DFT results

lead fluoride (PbF3) (space group #225) / DFT-PBEsol / E_f: -2.09 eV atom⁻¹
Ti-Co-Zn compound Ti5Co6Zn (space group #71) / DFT-r2SCAN / E_f: -0.40 eV atom⁻¹
V-Pt compound V2Pt3 (space group #139) / DFT-r2SCAN / E_f: -0.59 eV atom⁻¹
CoAu8 (space group I4/mmm) / DFT-r2SCAN (remark: not the ground state; doubtful: the run may have ended in a false, metastable or unconverged electronic or spin state) / E_f: 0.08 eV atom⁻¹
Ca-Pd-Ni compound Ca3PdNi (space group #11) / DFT-PBEsol / E_f: -0.34 eV atom⁻¹
InTeS2 (space group #166) / optB86b-vdW (remark: doubtful: it includes the strain energy of another functional's geometry) / E_f: -0.38 eV atom⁻¹
Co-Ni-Al compound CoNiAl (space group #109) / SCAN (remark: doubtful: it includes the strain energy of another functional's geometry) / E_f: -0.41 eV atom⁻¹
magnesium mercury zinc telluride (Mg2Hg3Zn2Te7) (space group #8) / DFT-PBEsol / E_f: -0.40 eV atom⁻¹
Hf-Nb-Ru compound Hf5NbRu6 (space group #71) / BEEF-vdW (remark: doubtful: it includes the strain energy of another functional's geometry) / E_f: -0.71 eV atom⁻¹
MgHN (space group Ama2) / WC (remark: doubtful: it includes the strain energy of another functional's geometry) / E_f: -0.67 eV atom⁻¹
potassium rhodium selenide (KRhSe2) (space group #166) / DFT-PBEsol / E_f: -0.73 eV atom⁻¹
indium hafnium zirconium nitride (InHfZr4N4) (space group #8) / BEEF-vdW / E_f: -0.80 eV atom⁻¹